[PBE+U] Cu3LaAl2O6 in C2/m (remark: doubtful: the cell and its end members may not have kept one structure): mixing energy relative to CuAlO2 and CuLaO2 in the R-3m structure = 133.9 meV per atom